r²SCAN predicts that the ZrSnO3 (0001) surface (R-3) has a surface energy of 0.03 J/m2. r²SCAN+U predicts that the (0001) surface of layered LiCrO2 (R-3m) (remark: may be polar) has a surface energy of 2.74 J/m2. r²SCAN gives the double perovskite Ba2ScNbO6 (210) surface (Fm-3m) a surface energy of 1.32 J/m2. r²SCAN predicts that the Sr2LuPaO6 (001) surface (P21/c) has a surface energy of 1.08 J/m2. r²SCAN+rVV10 predicts that the Cs2SnSe3 (110) surface (C2/m) (remark: perhaps lowered by a distortion) has a surface energy of 0.21 J/m2. r²SCAN predicts that the Zr4CN (310) surface (I41md) has a surface energy of 1.99 J/m2. r²SCAN gives the CaAg3Ga2 (041) surface (Cmmm) a surface energy of 0.96 J/m2. r²SCAN predicts that the (10-11) surface of BiInO2 (P63/mmc) has a surface energy of 0.76 J/m2. r²SCAN+rVV10 gives the Pb2Se3 (01-13) surface (P-3m1) a surface energy of 0.24 J/m2. r²SCAN+rVV10 predicts that the AgMg2InS4 (100) surface (Cm) (remark: may be polar) has a surface energy of 0.68 J/m2. r²SCAN gives the (01-15) surface of RbW2O6 (R3m) a surface energy of 0.62 J/m2. r²SCAN predicts that the Nb8In (210) surface (I4/mmm) has a surface energy of 2.06 J/m2. r²SCAN+rVV10 gives the SnH6S2Cl6 (110) surface (P213) (same facet, different termination) a surface energy of 0.24 J/m2. r²SCAN gives the LiCa2Nb3O10 (001) surface (P21/c) a surface energy of 0.40 J/m2. r²SCAN gives the chalcopyrite ZnSnP2 (110) surface (I-42d) a surface energy of 0.83 J/m2. r²SCAN gives the Th2Tl (312) surface (I4/mcm) a surface energy of 1.11 J/m2. r²SCAN gives the (11-2) surface of Sc2V3O8 (C2) a surface energy of 0.97 J/m2. r²SCAN predicts that the Mg2Ge3O8 (110) surface (P4332) has a surface energy of 1.47 J/m2. r²SCAN predicts that the (10-1) surface of Y6C2N (C2/m) has a surface energy of 1.31 J/m2. r²SCAN gives the (11-20) surface of Na5Au10Ga16 (P63/m) a surface energy of 0.77 J/m2. r²SCAN predicts that the (100) surface of GaMo4Se4S4 (F-43m) has a surface energy of 0.41 J/m2. r²SCAN+rVV10 predicts that the Tm2Hg (010) surface (Pnma) has a surface energy of 1.49 J/m2. r²SCAN+rVV10 gives the InSbS (001) surface (Pnma) a surface energy of 0.18 J/m2. r²SCAN+rVV10 predicts that the (101) surface of Hg2SnGeAs4 (I-4) has a surface energy of 0.62 J/m2.